Computed values

Q: What does r²SCAN with HSE06 band edges give for the Al(Ba) defect in tetragonal BaO3Ti in P4mm (atoms exchanged with reservoirs of the pure elements) (remark: the perfect host is probably unstable at 0 K; not checked against measurements)?
A: The midgap formation energy is 1.51 eV and the equilibrium charge state for a mid-gap Fermi level is 1 e.

Q: What does r²SCAN with HSE06 band edges + a polaron self-interaction correction give for the Si(Se) defect in sphalerite SeZn (atoms exchanged with reservoirs of the pure elements) (remark: not checked against measurements)?
A: The midgap formation energy is 4.28 eV and the equilibrium charge state for a mid-gap Fermi level is -1 e.

Task: estimate the rev-vdW-DF2 with HSE06 band edges result for the Ir(Si) defect in Si-I (atoms exchanged with reservoirs of the pure elements) (remark: not checked against measurements).
Answer: midgap formation energy 0.62 eV and equilibrium charge state for a mid-gap Fermi level 1 e

Task: estimate the r²SCAN with HSE06 band edges result for the Na(i) defect in α-quartz GeO2 in P3121 (atoms exchanged with reservoirs of the pure elements) (remark: a lower state may be missing; not checked against measurements).
Answer: midgap formation energy -2.58 eV and equilibrium charge state for a mid-gap Fermi level 1 e

Q: What does r²SCAN with HSE06 band edges give for the Cl(O) defect in B-Nb2O5 in C2/c (site 8f (2 Nb, ⟨d⟩ = 1.94 Å), chemical potentials of the pure elements) (remark: not converged with the cell's size; not checked against measurements)?
A: The midgap formation energy is 1.62 eV and the equilibrium charge state for a mid-gap Fermi level is 1 e.

Task: estimate the rev-vdW-DF2 with HSE06 band edges result for the Ge(Te) defect in alpha-O2Te (atoms exchanged with reservoirs of the pure elements) (remark: not checked against measurements).
Answer: midgap formation energy -0.47 eV and equilibrium charge state for a mid-gap Fermi level 0.00 e

Task: estimate the rev-vdW-DF2 with HSE06 band edges result for Ga on Mo's site in 2H-MoS2 in P63/mmc (with the pure elements as reservoirs) (remark: not checked against measurements).
Answer: midgap formation energy 4.44 eV and equilibrium charge state for a mid-gap Fermi level -1 e

Task: estimate the r²SCAN with HSE06 band edges result for the Ca(Pb) defect in orthorhombic O3PbZr (4h site, 8 O neighbours, average bond length 2.73 Å, reservoirs at the elemental standard states) (remark: not checked against measurements).
Answer: midgap formation energy -4.08 eV and equilibrium charge state for a mid-gap Fermi level 0.00 e

Task: estimate the r²SCAN with HSE06 band edges result for the Cr(i) defect in beta-MoSi2 (atoms exchanged with reservoirs of the pure elements) (remark: an unsure finite-size correction; a lower state may be missing; not checked against measurements).
Answer: midgap formation energy 6.37 eV and equilibrium charge state for a mid-gap Fermi level 0.00 e

Q: What does rev-vdW-DF2 with HSE06 band edges give for the C(i) defect in rutile (O2Ti) (atoms exchanged with reservoirs of the pure elements) (remark: a lower state may be missing; not checked against measurements)?
A: The midgap formation energy is -0.81 eV and the equilibrium charge state for a mid-gap Fermi level is 4 e.

Q: What does rev-vdW-DF2 with HSE06 band edges give for the Ca(Al) defect in wurtzite AlN (atoms exchanged with reservoirs of the pure elements) (remark: not converged with the cell's size; not checked against measurements)?
A: The midgap formation energy is 2.89 eV and the equilibrium charge state for a mid-gap Fermi level is -1 e.

Q: What does rev-vdW-DF2 with HSE06 band edges give for the B(Zr) defect in ordered Hf0.5Zr0.5O2 in P-1 (ordered alloy, chemical potentials referenced to the elemental phases) (remark: not checked against measurements)?
A: The midgap formation energy is 5.27 eV and the equilibrium charge state for a mid-gap Fermi level is -1 e.

Q: What does rev-vdW-DF2 with HSE06 band edges give for Na on In's site in ZnInGaO4 in R3m (with the pure elements as reservoirs) (remark: not checked against measurements)?
A: The midgap formation energy is 3.45 eV and the equilibrium charge state for a mid-gap Fermi level is -2 e.

Task: estimate the r²SCAN with HSE06 band edges result for Cu on Ti's site in Pb2ZrTiO6 in R3m (with the pure elements as reservoirs) (remark: not checked against measurements).
Answer: midgap formation energy 8.06 eV and equilibrium charge state for a mid-gap Fermi level -2 e

Task: estimate the HSE06 result for N on Se's site in monoclinic As2Se3 in P21/c (on the 4e site with 2 As neighbours at a mean 2.41 Å, with the pure elements as reservoirs) (remark: not checked against measurements).
Answer: midgap formation energy 1.83 eV, equilibrium charge state for a mid-gap Fermi level -1 e, formation energy (charge +1, Fermi level at VBM) 1.66 eV and formation energy (charge -1, Fermi level at VBM) 2.86 eV

Task: estimate the HSE06 result for the Ta(i) defect in HfO2 in Pca21 (atoms exchanged with reservoirs of the pure elements) (remark: a lower state may be missing; a hybrid suits this metal reservoir poorly; not checked against measurements).
Answer: midgap formation energy 4.73 eV, equilibrium charge state for a mid-gap Fermi level 4 e, formation energy (charge +4, Fermi level at VBM) -7.41 eV, formation energy (charge +3, Fermi level at VBM) -4.28 eV, formation energy (charge +2, Fermi level at VBM) -0.77 eV and formation energy (charge +1, Fermi level at VBM) 2.84 eV